Computed values

* gaseous Rh(NH2), name: amidorhodium: ωB97M-V//ωB97X-D3(BJ) (remark: spin-contaminated) Rh(5s) character of the attached electron's orbital at the anion's equilibrium geometry 64 %, Rh(4d) character of the attached electron's orbital at the anion's equilibrium geometry 28 %, RMS radius of the excess-electron orbital in the relaxed anion 2.2 Å
* gaseous Rh(allyl), name: (allyl)rhodium: ωB97M-V//ωB97X-D3(BJ) (remark: more diffuse functions might bind the anion more) Rh(5s) character of the attached electron's orbital at the anion's equilibrium geometry 68 %, fraction of the relaxed anion's excess-electron orbital outside the occupied free-atom shells 23 %, RMS radius of the excess-electron orbital in the relaxed anion 3.1 Å